1. NaI (Fm-3m), (110) surface, 4.5 Å film: PBE (remark: doubtful: it includes the strain energy of another functional's geometry) γ_surf 0.15 J/m2
2. HgGeSe2 (Pmn2_1, No. 31), (100) facet, 5.9 Å film: PW91 (remark: doubtful: it includes the strain energy of another functional's geometry) γ_surf 0.30 J/m2
3. CoCuSi2 (Pmn21), (100) surface, 10.2 Å film: rSCAN (remark: doubtful: it includes the strain energy of another functional's geometry) γ_surf 1.75 J/m2
4. D0a MoNi3, (100) facet, 6.2 Å film: PBE (remark: doubtful: it includes the strain energy of another functional's geometry) γ_surf 2.24 J/m2
5. Ga2PAs (P3m1, No. 156), (11-20) facet, 3.9 Å film: PET-MAD-S 1.6 (machine-learned potential) γ_surf 0.57 J/m2
6. HfZr4N5 (Immm, No. 71), (010) facet, 6.8 Å film: vdW-DF (remark: doubtful: it includes the strain energy of another functional's geometry) γ_surf 1.41 J/m2
7. wurtzite LiCl, (11-20) facet, 11.8 Å film: vdW-DF-cx γ_surf 0.35 J/m2
8. Heusler MnRh2Ge (Fm-3m, No. 225), (110) facet, 8.5 Å film: PBE (remark: doubtful: it includes the strain energy of another functional's geometry) γ_surf 1.30 J/m2
9. Na6SbBi (P-6m2, No. 187), (11-20) facet, 5.4 Å film: PBE γ_surf 0.26 J/m2
10. Ni2GeSi (P2_1/m, No. 11), (010) facet, 8.4 Å film: LDA (remark: doubtful: it includes the strain energy of another functional's geometry) γ_surf 2.06 J/m2
11. PtNiSi2 (P4mm, No. 99), (110) facet, 9.2 Å film: LDA γ_surf 0.98 J/m2
12. HgZnSeTe (P3m1, No. 156), (11-20) facet, 12.9 Å film: PET-MAD-S 1.6 (machine-learned potential) γ_surf 0.24 J/m2
13. B2 KCl (Pm-3m), (110) surface, 10.8 Å film: PET-OMat-S (machine-learned potential) γ_surf 0.18 J/m2 [lab value: KCl (Fm-3m): surface energy 0.11 J/m² (298 K)]
14. LiCaP (P-62m, No. 189), (10-10) facet, 18.0 Å film: PET-MAD-S 1.6+D3(BJ) (machine-learned potential) γ_surf 1.30 J/m2
15. CuGaS2 (Pmn21), (100) surface, 5.7 Å film: PBE+D3 (remark: doubtful: it includes the strain energy of another functional's geometry) γ_surf 0.59 J/m2
16. zinc-blende AlAs (F-43m, No. 216), (110) facet, 8.1 Å film: r²SCAN (remark: doubtful: it includes the strain energy of another functional's geometry) γ_surf 0.85 J/m2